Simulation summary

* Sc2Ni3Rh3 [Pmmm]: DFT-r2SCAN bulk modulus B 174 GPa